First-principles data

According to r2SCAN+rVV10, a film of CoPt(001) on BaNb₄O₆(001) has a work of interfacial separation of 1.99 J/m2, a d_min (film–substrate) of 2.11 Å and a contact potential difference Φ(CoPt) − Φ(BaNb₄O₆) of 1.39 eV. According to r2SCAN, orthorhombic CaBi₂Ta₂O₉ has a shear modulus G of 67 GPa and a Young's modulus (Y) of 159 GPa. At the r2SCAN+rVV10 level, Pm-3m MgPd(100) on P4/nmm HfSiS(001) shows a work of interfacial separation of 1.58 J/m2, a d_min (film–substrate) of 2.35 Å and a contact potential difference Φ(MgPd) − Φ(HfSiS) of -0.162 eV. According to r2SCAN+rVV10, Ama2 Sr2GeSe4(100) on P42/nmc HfO2(100), fit 4 has a work of interfacial separation of 0.887 J/m2, a d_min (film–substrate) of 2.47 Å and an interfacial dipole shift of -0.684 eV. At the r2SCAN+rVV10 level, P-3m1 SnS2(0001) on P42/mnm SnO2(100) shows a work of interfacial separation of 0.300 J/m2, a d_min (film–substrate) of 3.00 Å and an interfacial dipole shift of -0.379 eV. According to r2SCAN+rVV10 with HSE06 band edges, HfSiO₄(100) grown on ErNiSb(100) (remark: 4f levels left out) has a VBO (HfSiO₄ − ErNiSb) of -4.91 eV and a CBO (HfSiO₄ − ErNiSb) of 1.99 eV. According to r2SCAN+rVV10, R-3m Sb(0001) on Fm-3m Cu(111) has a work of interfacial separation of 1.41 J/m2, a d_min (film–substrate) of 2.66 Å and a contact potential difference Φ(Sb) − Φ(Cu) of -0.582 eV. According to r2SCAN+rVV10, a film of NiCl₂(0001) on Ge(111) has a work of interfacial separation of 0.376 J/m2, a d_min (film–substrate) of 3.51 Å and an interfacial dipole shift of -0.00680 eV. According to r2SCAN+rVV10, a film of TiN(100) on BaCu₂O₂(001) has a d_min (film–substrate) of 1.85 Å and an interfacial dipole shift of 0.954 eV. According to r2SCAN+rVV10, a film of MoSi₂(101) on La₂O₂Te(101) (remark: this method failed a lab check: work of separation) has a work of interfacial separation of 0.623 J/m2. At the r2SCAN+rVV10 with HSE06 band edges level, PrAlO₃(112̄0) grown on Rb₂S₃(100) (remark: 4f levels left out) shows a VBO (PrAlO₃ − Rb₂S₃) of -1.46 eV and a CBO (PrAlO₃ − Rb₂S₃) of 1.59 eV. According to r2SCAN+rVV10, a film of rhombohedral MoS₂(0001) on Ge₂Sb₂Te₅(0001) has a work of interfacial separation of 0.281 J/m2, a d_min (film–substrate) of 3.55 Å and an interfacial dipole shift of 0.197 eV. According to r2SCAN+rVV10, a film of ThTe(110) on LiO(112̄0) (remark: this method failed a lab check: work of separation) has a work of interfacial separation of 7.35 J/m2. At the HSE06+SOC level, the Al₀.₂₅Ga₀.₇₅As₀.₇₅Sb₀.₂₅–InAlAs (31.25% In) heterointerface on a (001) InP substrate shows a CBO (In₀.₃₁₂₅Al₀.₆₈₇₅As − Al₀.₂₅Ga₀.₇₅As₀.₇₅Sb₀.₂₅) of 0.311 eV, a VBO (Al₀.₂₅Ga₀.₇₅As₀.₇₅Sb₀.₂₅ − In₀.₃₁₂₅Al₀.₆₈₇₅As) of 0.499 eV, a computed energy gap of Al₀.₂₅Ga₀.₇₅As₀.₇₅Sb₀.₂₅ of 0.899 eV and a computed energy gap of In₀.₃₁₂₅Al₀.₆₈₇₅As of 1.71 eV. At the r2SCAN level, Nb₃Pb on an a-Al₂O₃ substrate (remark: a learned potential made the glass; this method failed a lab check: effective work function on HfO₂) shows a gate electrode EWF of 4.15 eV. At the r2SCAN+rVV10 level, Mo(110) on TiO2(001) (anatase structure) shows an equilibrium interfacial distance d0 of 1.38 Å. According to r2SCAN+rVV10, a film of BaBiO₃(201̄) on Tm₂O₂S(0001) has a work of interfacial separation of 0.685 J/m2, a d_min (film–substrate) of 2.15 Å and an interfacial dipole shift of -1.73 eV. At the r2SCAN+rVV10 with HSE06 band edges level, SmSF(001) grown on KMgF₃(100) (remark: 4f levels left out) shows a VBO (SmSF − KMgF₃) of 2.09 eV and a CBO (SmSF − KMgF₃) of -5.67 eV. According to r2SCAN+rVV10 with HSE06 band edges, an Ag(111) contact on Y₂MoO₆(110) (remark: this method failed a lab check: a barrier's change between two metals on one substrate) has an electron injection barrier of 0.355 eV and a hole injection barrier of 2.98 eV. At the r2SCAN+rVV10 with HSE06 band edges level, a Ru(0001) contact on SbI₃(0001) (remark: this method failed a lab check: a barrier's change between two metals on one substrate) shows an electron injection barrier of 0.481 eV and a hole injection barrier of 1.71 eV. According to r2SCAN+rVV10, a film of TaO₂(100) on AlF₃(0001), lattice match 3 (remark: this method failed a lab check: work of separation) has a work of interfacial separation of 2.61 J/m2. According to HSE06 with r2SCAN's spin-orbit shift, 1L-PtSe₂/1L-PtSeTe has a computed energy gap of PtSeTe of 1.13 eV and a computed energy gap of PtSe₂ of 1.74 eV. At the r2SCAN+rVV10 level, a film of RbTbSe₂(101̄4) on SiC(110) [F4̄3m] shows a work of interfacial separation of 1.36 J/m2, a d_min (film–substrate) of 2.41 Å and an interfacial dipole shift of -2.04 eV. According to r2SCAN+rVV10 with HSE06 band edges, a NiAl(110) contact on La₂O₂S(0001), lattice match 2 (remark: this method failed a lab check: a barrier's change between two metals on one substrate) has an electron injection barrier of 1.48 eV and a hole injection barrier of 2.60 eV. According to a dielectric-dependent hybrid+SOC, the NaNbO₃–BaSn₀.₇₅Ti₀.₂₅O₃ heterointerface on a (001) KNbO₃ substrate (remark: this method failed a lab check: barrier for electrons) has a CBO (BaSn₀.₇₅Ti₀.₂₅O₃ − NaNbO₃) of 1.01 eV. At the r2SCAN+rVV10 level, P4/mmm NbIr(101) on R-3c Ga2O3(01-12), fit 2 shows a d_min (film–substrate) of 2.02 Å and an interfacial dipole shift of -0.102 eV. At the r2SCAN level, an Os/ZnSe(001) stack shows an interfacial energy σ of 2.36 J/m2. At the r2SCAN+rVV10 level, a film of LiH(100) on Ba₂ZrO₄(001), lattice match 2 shows a work of interfacial separation of 0.721 J/m2, a d_min (film–substrate) of 1.91 Å and an interfacial dipole shift of 1.29 eV. According to r2SCAN+rVV10, a film of hexagonal YSi₂(101̄1) on SnO₂(100) (remark: this method failed a lab check: work of separation) has a work of interfacial separation of 1.85 J/m2. At the derived from HSE06 and from an estimate of the branch point (r2SCAN) level, alpha-Ga4GeO8 (C2/m) shows a shifted charge neutrality level (CNL) relative to the CBM of -0.61 eV. According to r2SCAN+rVV10 with HSE06 band edges, Pd(001) deposited on orthorhombic perovskite-type LaGaO₃(120) has an electron injection barrier of 2.98 eV. At the r2SCAN level, YRh₂Si (P6₃/mmc, hexagonal) shows a r²SCAN work of adhesion Wad with MgO(001) of 0.54 J/m2 and a Wad/W_coh on MgO(001) (r2SCAN) of 0.15.